Calculations on an isolated sheet of Mo₂S₃Se (space group C2/m, monoclinic) (1-layer) with HSE06@PBE (remark: doubtful) yield an electron affinity of 3.55 eV. With HSE06@PBE, we obtain for the (112̄0) surface of MgCdSe₂ (space group R3m, rhombohedral) (6.5-Å-thick slab) an electron affinity of 3.57 eV. With DFT-PBE, we obtain for the (112̄0) surface of layered hexagonal AlN (space group P6₃/mmc, hexagonal) (9.9-Å-thick slab) an electron affinity of 2.69 eV. In experiments on AlN (wurtzite, P63mc), the electron affinity is 1.9 eV (298 K). Calculations on the (112̄0) surface of Al₃N₂As (space group P3m1, trigonal) (6.5-Å-thick slab) with DFT-PBEsol yield an electron affinity of 4.07 eV. With DFT-r2SCAN, we obtain for the (110) surface of LiInO₂ (space group I4₁/amd, tetragonal) (4.6-Å-thick slab) an electron affinity of 3.72 eV. With DFT-PBE, we obtain for the (010) surface of PdSeS (space group P2₁/c, monoclinic) (5.8-Å-thick slab) an electron affinity of 4.62 eV. Calculations on a sheet of In5GaTe6 with PBE0@PBE yield an electron affinity of 3.24 eV. Calculations on the (100) surface of MgSiO3 (space group C2/m) (12.3 Å film) with DFT (LDA) yield an electron affinity of 3.72 eV. Calculations on the (11-20) surface of ZnHgSeTe (space group R3m) (4.3 Å film) with PBEsol+D3 yield an electron affinity of 3.49 eV. With DFT (LDA), we obtain for the (112̄0) surface of InAlSb₂ (space group P3m1, trigonal) (11.2-Å-thick slab) an electron affinity of 4.10 eV. With DFT-PBEsol, we obtain for the (112̄0) surface of wurtzite GaP (9.7-Å-thick slab) an electron affinity of 3.99 eV. Experimentally, GaP (F-43m) has an electron affinity of 4 eV (300 K). With revPBE, we obtain for the (010) surface of MgZn2O3 (space group Imm2) (19.4 Å film) an electron affinity of 4.35 eV. Calculations on an isolated sheet of orthorhombic PdS₂ (2-layer-thick film) with rev-vdW-DF2 yield an electron affinity of 4.77 eV. Calculations on the (001) surface of β-CsCl (10.3-Å-thick slab) with DFT-PBEsol yield an electron affinity of 1.10 eV. Calculations on an isolated sheet of InGaSe₂ (space group P3̄m1, trigonal) (2-layer-thick film) with DFT (LDA) yield an electron affinity of 4.80 eV. Calculations on the (110) surface of Mg₃Zn₂O₅ (space group I4/mmm, tetragonal) (4.3-Å-thick slab) with DFT-PBE yield an electron affinity of 3.01 eV. With DFT-PBEsol, we obtain for the (100) surface of matlockite (PbFCl) (space group P4/nmm, tetragonal) (8.1-Å-thick slab) an electron affinity of 2.93 eV. Calculations on an isolated sheet of PbO (space group P4/nmm, tetragonal) (4-layer-thick film) with rVV10 yield an electron affinity of 2.95 eV. With PBE+D3, we obtain for the (11-20) surface of InAlAsSb (space group R3m) (4.3 Å film) an electron affinity of 3.46 eV. With DFT-PBEsol, we obtain for the (112̄0) surface of MgCdZnO₃ (space group P3m1, trigonal) (5.0-Å-thick slab) an electron affinity of 4.10 eV. With DFT-PBE, we obtain for a (11-20) film of AlBN2 (about 9 Å thick ({110} on the underlying cubic axes), with P for the outermost N) an electron affinity of 3.58 eV. Calculations on the (010) surface of GeSiO₄ (space group Cmmm, orthorhombic) (12.3-Å-thick slab) with DFT-PBE yield an electron affinity of 5.97 eV. With DFT (LDA), we obtain for an isolated sheet of Ge₂SSe (space group Pmc2₁, orthorhombic) (1-layer) an electron affinity of 3.65 eV. Calculations on the (110) surface of ZrGeTe₄ (space group Cmc2₁, orthorhombic) (11.5-Å-thick slab) with DFT-PBE yield an electron affinity of 4.24 eV.